DFT results

With HISS, we obtain for an As vacancy near the interface of HfO2 on Ga-terminated GaAs(001) (1.8 Å into the GaAs from interface 1, the upper cation-terminated (001) face of GaAs against HfO2, at a site bonded to 4 Ga) (remark: one site in one model; the same calculation in HSE06 missed its lab check) a thermodynamic charge-state transition energy (+3/+1) from the valence band top of GaAs of 0.30 eV, a thermodynamic charge-state transition energy (+1/0) from the valence band top of GaAs of 1.19 eV and a thermodynamic charge-state transition energy (0/-1) from the valence band top of GaAs of 1.16 eV.